Computed values

Formula; Space group; Functional; Remark; MgPtIn–MgPtZn mixing energy (F-43m endmembers as reference) [meV per atom]
Mg2Pt2ZnIn; P-4m2; vdW-DF-cx; doubtful: it includes the strain energy of another functional's geometry; 21.30